Calculated properties

DFT-PBE run on LiNi [Pm-3m] finished: theoretical density = 4.856 g/cc, ⟨d_NN⟩ = 2.443 Å, unit-cell parameter a = 2.821 Å, ⟨d_NN⟩ (Ni site, 8-fold coordination) = 2.443 Å
DFT-PBEsol run on CsAgPb2I6 [P4/mmm] finished: theoretical density = 5.036 g/cc, ⟨d_NN⟩ = 3.298 Å, unit-cell parameter a = 6.117 Å, lattice parameter c = 12.48 Å, ⟨d_NN⟩ (Ag site, 12-fold coordination) = 4.015 Å
DFT-PBE run on In [Pm-3m] finished: theoretical density = 6.537 g/cc, ⟨d_NN⟩ = 3.078 Å, unit-cell parameter a = 3.078 Å, ⟨d_NN⟩ (In site, 6-fold coordination) = 3.078 Å; vs experiment: In (distorted ccp, I4/mmm): density = 7.31 g/cm³
DFT (r2SCAN) run on KScPb2Se6 [Amm2] finished: theoretical density = 4.830 g/cc, ⟨d_NN⟩ = 2.759 Å, unit-cell parameter a = 11.26 Å, b-axis lattice constant = 5.398 Å, lattice parameter c = 11.00 Å, average distance from the Se site to the atoms in its nearest-neighbour shell = 2.723 Å
DFT-PBE run on Sr2ZrHfO6 [Amm2] finished: theoretical density = 6.238 g/cc, ⟨d_NN⟩ = 2.185 Å, unit-cell parameter a = 8.308 Å, b-axis lattice constant = 5.872 Å, lattice parameter c = 5.904 Å, ⟨d_NN⟩ (Zr site, 4-fold coordination) = 2.070 Å
DFT-PBE run on rocksalt ScBi [Fm-3m] finished: theoretical density = 7.681 g/cc, ⟨d_NN⟩ = 3.017 Å, unit-cell parameter a = 6.033 Å, ⟨d_NN⟩ (Bi site, 6-fold coordination) = 3.017 Å; vs experiment: a = 5.954 Å (NaCl type, X-ray diffraction)
PBE+D3(BJ) run on HfSnS4 [P2/m] finished: theoretical density = 5.303 g/cc, ⟨d_NN⟩ = 2.547 Å, unit-cell parameter a = 5.781 Å, b-axis lattice constant = 3.623 Å, lattice parameter c = 6.363 Å, conventional unit cell angle β = 91.58 deg
PBE+D3(BJ) run on AlB3As4 [P-6m2] finished: theoretical density = 3.669 g/cc, ⟨d_NN⟩ = 2.077 Å, unit-cell parameter a = 3.598 Å, lattice parameter c = 14.50 Å, ⟨d_NN⟩ (As site, 3-fold coordination) = 2.077 Å
DFT-PBE run on SrMnAsBi [I4/mmm] finished: theoretical density = 6.634 g/cc, ⟨d_NN⟩ = 2.917 Å, unit-cell parameter a = 4.387 Å, lattice parameter c = 22.19 Å, ⟨d_NN⟩ (Sr site, 12-fold coordination) = 3.494 Å